At the r²SCAN level, LaYSc2 (Cmmm) shows a plasma energy of 3.21 eV, an rms Fermi velocity ⟨v_F²⟩^(1/2) of 3.02 ×10⁵ m/s, a ρ·λ of 15.3 ×10⁻¹⁶ Ω m², a ħω_p,min of 2.96 eV, a highest plasma frequency ωp in any direction of 3.45 eV and a resistivity–mean free path product along the best axis of 14.0 ×10⁻¹⁶ Ω m².